First-principles data

Sc₄HfP₅ (Immm, no. 71) by r2SCAN → Im ε_inter at ħω = 3 eV 12, Im ε_inter at ħω = 5 eV 9.6
BiGaAsO6 (P-31c) by r2SCAN → Im ε_inter at ħω = 3 eV 1.7, Im ε_inter at ħω = 5 eV 0.77
Nb2Pd9Pt (P4/mmm) by r2SCAN → Im ε_inter at ħω = 0.5 eV 46, Im ε_inter at ħω = 0.75 eV 45, Im ε_inter at ħω = 1 eV 51, Im ε_inter at ħω = 1.25 eV 64, Im ε_inter at ħω = 1.5 eV 52, Im ε_inter at ħω = 2 eV 36
MgRu2Si2 (P4/mbm) by r2SCAN → Im ε_inter at ħω = 3 eV 8.7, Im ε_inter at ħω = 5 eV 7.1